DFT results

## dimerized (100) face of Si0.5Ge0.5, each dimer carrying OH on its silicon atom and H on its germanium atom, with the OH groups zigzagging from side to side along the row, W atom (in F5W; bonded to 5 F, and to O of the surface) of the adsorbed product of the step O-H* + WF6 → O-WF5* + HF, adsorption density 0.82 nm⁻²
r2SCAN+rVV10 results
remark: one random arrangement of the alloy; the product may have lower forms
shortest bond length W-F: 1.84 Å
longest bond length W-F: 1.89 Å
bond length W-O (to the surface): 1.82 Å
height above the adsorbate-free surface's top heavy atom: 1.2 Å